Computed values

Q: What does HSEsol give for triclinic Bi8Al16TeSe31 [P1]?
A: The cell volume per atom is 27 A^3/atom.

Q: What does HSE06 give for stannite Cu2HgGeTe4 [I-42m]?
A: The calculated bandgap is 0.3 eV.

Q: What does r2SCAN give for trigonal Ti4MoCo [P3m1]?
A: The cell volume per atom is 15 A^3/atom.

Experimentally, Bi2PdO4 (P4/ncc) has a density of 8.93 g/cm³ (tetragonal, Bi2CuO4 type, X-ray density, X-ray diffraction).
Task: estimate the r2SCAN result for Bi2PdO4 [P4/ncc].
Answer: density ρ 8.77 g/cm3, energy relative to competing phases -15 meV per atom and E_coh per atom 3.96 eV atom⁻¹

Q: What does HSE06 give for AgCrP2Se6 [C2]?
A: The calculated E_g^dir is 1.58 eV.

Q: What does r2SCAN give for tetragonal FeRh3 [I4/mmm]?
A: The shear elastic modulus is 116 GPa and the E-modulus is 300 GPa.

Task: estimate the r2SCAN result for monoclinic Ti2Ta2C3 (201) [C2/m].
Answer: surface energy per unit area 2.4 J/m2

Task: estimate the r2SCAN+rVV10 result for nickeline (NiAs) [P63/mmc].
Answer: bulk modulus B 154 GPa